First-principles data

coesite (SiO2) (space group C2/c), (010) in-plane biaxial strain of -1.6%
functional: DFT (PBEsol)
m_e*: 0.47 m_e
expt.: SiO2 (amorphous): electron mass = 0.5 m_e (film, tunnelling effective mass, thermally grown thin oxide, Fowler-Nordheim tunnelling)

C5H5BrClN (space group Pca21), under 1.5 GPa pressure
functional: HLE16
m_e*: 5.45 m_e

ordered Hf0.75Zr0.25O2 (space group I-42m), (001) in-plane biaxial strain of -1%
functional: DFT (r2SCAN)
m_e*: 0.95 m_e

In2Al3PAs4 (space group Imm2)
functional: vdW-DF-cx
m_e*: 0.09 m_e

KZnSbBr2Cl4 (space group C2)
functional: DFT (LDA)
m_e*: 1.04 m_e

RbMgSb (rubidium magnesium antimonide) (space group P4/nmm)
functional: rSCAN
m_e*: 0.29 m_e

BeCd5Te6 (beryllium cadmium telluride) (space group P3m1)
functional: hybrid DFT (HSE06)
m_e*: 0.12 m_e

triclinic CaGe2O5
functional: DFT (PBEsol)
m_e*: 0.34 m_e

C26H10F2N4S2 (space group P-1), under 1 GPa pressure
functional: r2SCAN+D3(BJ)
m_e*: 1.11 m_e

ZnGa3AsTe4 (space group P1), same cell size and shape as ZnIn3AsTe4
functional: AK13
m_e*: 0.22 m_e

Sr3Ga3Ge2TaO14 (space group P321), ε_biax = +3% in the (0001) plane, all other strains zero
functional: hybrid DFT (HSE06)
m_e*: 0.41 m_e

half-Heusler TiPtGe, +1.5% uniaxial deformation along [110]
functional: DFT (PBEsol)
remark: doubtful
m_e*: 0.54 m_e